Task: estimate the DFT (r2SCAN) result for tetragonal potassium perruthenate (KRuO$_{4}$) [#88].
Answer: G-modulus 12 GPa and modulus of elasticity in tension 32 GPa

Task: estimate the r2SCAN+U result for ecandrewsite (zinc metatitanate).
Answer: G-modulus 62 GPa and modulus of elasticity in tension 168 GPa

Task: estimate the DFT-PBEsol result for hexagonal Zr-Fe-Al compound Zr$_{6}$FeAl$_{2}$ [#189].
Answer: G-modulus 51 GPa and modulus of elasticity in tension 132 GPa

Task: estimate the r2SCAN+rVV10 result for monoclinic cesium aluminum telluride (Cs$_{3}$AlTe$_{3}$) [#14].
Answer: G-modulus 6 GPa and modulus of elasticity in tension 15 GPa

Task: estimate the DFT (r2SCAN) result for Han purple (BaCuSi$_{2}$O$_{6}$) [#142].
Answer: G-modulus 35 GPa and modulus of elasticity in tension 93 GPa

Task: estimate the r2SCAN+rVV10 result for cubic actinium antimonide (AcSb) [#225].
Answer: G-modulus 33 GPa and modulus of elasticity in tension 82 GPa

Task: estimate the DFT (r2SCAN) result for tetragonal rhodium tin boride (Rh$_{3}$SnB) [#140].
Answer: G-modulus 65 GPa and modulus of elasticity in tension 177 GPa

Q: What does DFT (r2SCAN) give for monoclinic LaSb$_{3}$O$_{9}$ [#11]?
A: The G-modulus is 85 GPa and the modulus of elasticity in tension is 212 GPa.

Task: estimate the DFT-PBEsol result for hexagonal Sr-Cd-Sn compound Sr$_{2}$Cd$_{6}$Sn$_{3}$ [#189].
Answer: G-modulus 23 GPa and modulus of elasticity in tension 58 GPa

Task: estimate the DFT (r2SCAN) result for Ca3SnTe4 [R-3m].
Answer: G-modulus 26 GPa and modulus of elasticity in tension 64 GPa

Q: What does r2SCAN+rVV10 give for orthorhombic Ti-Mo-Tc compound TiMoTc [#63]?
A: The G-modulus is 119 GPa and the modulus of elasticity in tension is 307 GPa.

Task: estimate the r2SCAN+rVV10 result for HgSnAs2 [P-4m2].
Answer: G-modulus 22 GPa and modulus of elasticity in tension 60 GPa

Q: What does r2SCAN+rVV10 give for rhombohedral Pb$_{2}$TeS [#166]?
A: The G-modulus is 29 GPa and the modulus of elasticity in tension is 74 GPa.

Task: estimate the DFT (r2SCAN) result for alpha-Ta5Si3 [I4/mcm].
Answer: G-modulus 125 GPa and modulus of elasticity in tension 315 GPa

Q: What does r2SCAN+rVV10 give for CsK2Sb [Fm-3m]?
A: The G-modulus is 11 GPa and the modulus of elasticity in tension is 27 GPa.

Q: What does r2SCAN+rVV10 give for hexagonal Y-Zn-Sn compound YZnSn [#194]?
A: The G-modulus is 51 GPa and the modulus of elasticity in tension is 124 GPa.

Task: estimate the DFT (r2SCAN) result for orthorhombic Y-Zn compound Y$_{2}$Zn$_{3}$ [#71].
Answer: G-modulus 33 GPa and modulus of elasticity in tension 85 GPa

Task: estimate the DFT (r2SCAN) result for rhombohedral Ce-Mg-Ni compound CeMg$_{2}$Ni$_{9}$ [#166].
Answer: G-modulus 69 GPa and modulus of elasticity in tension 180 GPa

Q: What does DFT (r2SCAN) give for tetragonal indium chromium oxide (In$_{31}$CrO$_{32}$) [#107]?
A: The G-modulus is 28 GPa and the modulus of elasticity in tension is 77 GPa.

Task: estimate the DFT (r2SCAN) result for Ti6GeN [R-3m].
Answer: G-modulus 70 GPa and modulus of elasticity in tension 182 GPa

Task: estimate the DFT (r2SCAN) result for tetragonal cesium tetraperoxotantalate (Cs$_{3}$Ta(O$_{2}$)$_{4}$) [#121].
Answer: G-modulus 12 GPa and modulus of elasticity in tension 32 GPa

Q: What does DFT (r2SCAN) give for orthorhombic V$_{3}$Si$_{2}$O$_{8}$ [#64]?
A: The G-modulus is 100 GPa and the modulus of elasticity in tension is 255 GPa.

Task: estimate the DFT (r2SCAN) result for Nb5Bi [C2/m].
Answer: G-modulus 60 GPa and modulus of elasticity in tension 161 GPa

Task: estimate the DFT (r2SCAN) result for monoclinic Sc$_{6}$As$_{2}$S [#12].
Answer: G-modulus 52 GPa and modulus of elasticity in tension 129 GPa

Q: What does DFT (r2SCAN) give for orthorhombic Sr-Pt-Zn compound Sr$_{3}$Pt$_{2}$Zn$_{3}$ [#63]?
A: The G-modulus is 19 GPa and the modulus of elasticity in tension is 51 GPa.

Task: estimate the r2SCAN+D4 result for orthorhombic HfTeSe$_{4}$ [#36].
Answer: G-modulus 14 GPa and modulus of elasticity in tension 35 GPa

Task: estimate the DFT (r2SCAN) result for tetragonal magnesium molybdenum oxide (MgMo$_{2}$O$_{4}$) [#119].
Answer: G-modulus 67 GPa and modulus of elasticity in tension 177 GPa

Q: What does DFT (r2SCAN) give for rhombohedral magnesium iridium fluoride (MgIrF$_{6}$) [#148]?
A: The G-modulus is 29 GPa and the modulus of elasticity in tension is 66 GPa.

Q: What does r2SCAN+rVV10 give for tetragonal Sr-Hg-Bi compound Sr$_{8}$HgBi$_{5}$ [#82]?
A: The G-modulus is 14 GPa and the modulus of elasticity in tension is 37 GPa.

Q: What does r2SCAN+rVV10 give for In4AsTe3 [I4/mmm]?
A: The G-modulus is 24 GPa and the modulus of elasticity in tension is 62 GPa.

Q: What does r2SCAN+rVV10 give for monoclinic calcium zinc germanide (Ca$_{2}$Zn$_{5}$Ge) [#11]?
A: The G-modulus is 41 GPa and the modulus of elasticity in tension is 101 GPa.

Q: What does DFT-PBEsol give for GaTi3N2 [P63/mmc]?
A: The G-modulus is 129 GPa and the modulus of elasticity in tension is 317 GPa.